DFT results

| compound | symmetry | system | functional | remark | result |
|---|---|---|---|---|---|
| hydroxylated α-Al2O3(0001), with 15.3 bridging OH per nm² | - | band of the Mo-F stretch of F bonded to Mo (mixed with the bend of OH bonded to two Al; the higher in wavenumber of 2 such; one mode per cell) at the reacting site after the step O-H* + MoF6 → O-MoF5* + HF, 1.4 nm² cell | r2SCAN+rVV10 | such values missed their lab check in r2SCAN+rVV10; the product may have lower forms | harmonic frequency 676 cm⁻¹ |
| IGZO (InGaZnO4) | P2/m, No. 10 | O–H defect pair (O_i–H_i), Ga and Zn ordered in rows, charge +1, C1 symmetry, local vibrational mode: the highest of 4, mainly a stretch of O-H | RPBE at r2SCAN's lattice | rough, as the stretch pulls hard on its neighbours | harmonic vibrational frequency 3128 cm⁻¹ |